Computed values

| Crystal | Symmetry | Case | Functional | Minimum optical phonon frequency ω_min at the Γ point (imaginary modes negative) [cm^-1] |
|---|---|---|---|---|
| rhombohedral rhenium diboride | R-3m | -0.8% (10-10) biaxial strain | r2SCAN | 90.19 |